Computed values

Task: estimate the PBEsol result for TiPdPt2Si3Ge [Pm, monoclinic] (under uniaxial strain of -2.25% in the [001] direction).
Answer: longest Pd bond length in the first coordination shell 3.017 angstrom and average transverse strain 0.911 %

Q: What does PBE give for cupric oxide (CuO) [P42/mmc, tetragonal] (-0.75% isotropic strain within the (001) plane)?
A: The lattice strain Δd/d_0 of the (001) planes is 0.595 %.

Task: estimate the PBEsol result for IrMnSb [F-43m, cubic] (using the NiMnSb cell parameters).
Answer: θ_D from elastic constants 252.8 K

Q: What does PBEsol give for Pb2GeSe3 [P-3m1] (P-3m1 order with 33% unlike pairs)?
A: The atomic volume is 26.0 Å³ per atom.